Simulation summary

Formula, Space group, Theory, Remark, Result
hexagonal GaS, P-6m2, r2SCAN+rVV10 with HSE06 band edges, -, p-type Fermi-level pinning energy relative to the valence band maximum -0.10 eV; EC − EF at the n-type dopability limit -0.28 eV
post-titanite CaGe2O5, -, r2SCAN with HSE06 band edges, -, p-type Fermi-level pinning energy relative to the valence band maximum 1.65 eV; EC − EF at the n-type dopability limit -0.24 eV
cubic NbTaCu6Se8, F-43m, r2SCAN with HSE06 band edges, only lower bounds, p-type Fermi-level pinning energy relative to the valence band maximum -0.45 eV; EC − EF at the n-type dopability limit 0.50 eV
orthorhombic ZnSr2S3, Pnma, r2SCAN with HSE06 band edges, -, p-type Fermi-level pinning energy relative to the valence band maximum -0.01 eV; EC − EF at the n-type dopability limit 0.58 eV
CaGeO3 garnet, -, r2SCAN with HSE06 band edges, -, p-type Fermi-level pinning energy relative to the valence band maximum 1.91 eV; EC − EF at the n-type dopability limit 0.24 eV
triclinic Nb2Se9, P-1, r2SCAN+rVV10 with HSE06 band edges, -, p-type Fermi-level pinning energy relative to the valence band maximum -0.14 eV
akimotoite (MgSiO3), -, r2SCAN with HSE06 band edges, -, p-type Fermi-level pinning energy relative to the valence band maximum 1.34 eV; EC − EF at the n-type dopability limit 2.68 eV
chalcopyrite ZnGeP2, -, r2SCAN with HSE06 band edges, -, p-type Fermi-level pinning energy relative to the valence band maximum -0.15 eV; EC − EF at the n-type dopability limit 0.23 eV